DFT results

In2Al2NAs3 (P-4m2, No. 115) by r2SCAN (remark: without LO-TO splitting) → highest-frequency Γ mode without LO–TO splitting 431 cm^-1
HfZr2VN4 (P2/m, No. 10) by PET-OMat-S (machine-learned potential) (remark: without LO-TO splitting) → highest-frequency Γ mode without LO–TO splitting 579 cm^-1
B4NPAs2 (Pm, No. 6) by MACE-MPA-0 (machine-learned potential) (remark: without LO-TO splitting) → highest-frequency Γ mode without LO–TO splitting 678 cm^-1
LaScSe2 (P4/mmm, No. 123) by PET-OMat-S (machine-learned potential) (remark: without LO-TO splitting) → highest-frequency Γ mode without LO–TO splitting 213 cm^-1
NaKSe (R-3m) by PBEsol (remark: doubtful; without LO-TO splitting) → highest-frequency Γ mode without LO–TO splitting 194 cm^-1
Ba2TaSnO6 (P4/mmm, No. 123) by MACE-MPA-0 (machine-learned potential) (remark: without LO-TO splitting) → highest-frequency Γ mode without LO–TO splitting 554 cm^-1
TaVWRu (P4mm, No. 99), uniaxial strain ε = -3% along [110] by HSE06 (remark: without LO-TO splitting) → highest-frequency Γ mode without LO–TO splitting 322 cm^-1
SrNiAu2 (R3m, No. 160) by PET-OMat-S (machine-learned potential) (remark: without LO-TO splitting) → highest-frequency Γ mode without LO–TO splitting 187 cm^-1
Ba2Lu2O5 (P4/mmm, No. 123), biaxially strained by +1.5% in the (001) plane by r2SCAN (remark: without LO-TO splitting) → highest-frequency Γ mode without LO–TO splitting 735 cm^-1
Pb5C2Ge3 (Cm, No. 8) by r2SCAN (remark: without LO-TO splitting) → highest-frequency Γ mode without LO–TO splitting 473 cm^-1
Ru2CuAl3 (Cmmm, No. 65) by HSE06 (remark: without LO-TO splitting) → highest-frequency Γ mode without LO–TO splitting 392 cm^-1
In2Ga4PAs5 (Pmm2, No. 25), -3.6% axial strain along [001] at fixed cross-section by HSE06 (remark: without LO-TO splitting) → highest-frequency Γ mode without LO–TO splitting 379 cm^-1
TiSn2O6 (P-31m, No. 162) by vdW-DF3-opt1 (remark: without LO-TO splitting) → highest-frequency Γ mode without LO–TO splitting 697 cm^-1
SrSnSO6 (P312, No. 149) by SevenNet-l3i5+D3(BJ) (machine-learned potential) (remark: without LO-TO splitting) → highest-frequency Γ mode without LO–TO splitting 710 cm^-1
In2Ga2PAs3 (R3m, No. 160) by PBEsol (remark: without LO-TO splitting) → highest-frequency Γ mode without LO–TO splitting 318 cm^-1
Ga2Al2TeS3Se2 (P1, No. 1) by r2SCAN (remark: without LO-TO splitting) → highest-frequency Γ mode without LO–TO splitting 487 cm^-1